First-principles data

With B3LYP-D4/C-PCM, we obtain for the aqueous oxidation of the Si-Si bond of Si(OSiH3)3-SiH3 (a cluster model of silicon under its native oxide) by H2O2 (3 additional explicit water molecules, 1 M etchant, single-step oxidation) (remark: this method missed its lab check) a free energy rise between the two structures that determine the ωB97M-V barrier (25 °C) of 103.7 kJ mol⁻¹.